Calculated properties

r2SCAN meta-GGA gives GeSi$_2$ (P6$_2$22, No. 180) a density of states within about 0.2 eV of the Fermi level of 0.350 states/eV per atom. r2SCAN+rVV10 predicts that Y$_2$IrZn (P4/mmm, No. 123) has a formation energy of -0.65 eV/atom.